{"compound": "alpha-quartz SiO2", "system": "S_O-Zr_Si pair, most stable configuration of each charge state", "method": "DD-r2SCAN", "remark": "depends on the cell's size; not checked against measurements", "dε(+2/+1)/dP, referenced to the VBM [meV/GPa]": 69, "pressure coefficient of the energy separation from the (+2/+1) level up to the CBM [meV/GPa]": 60}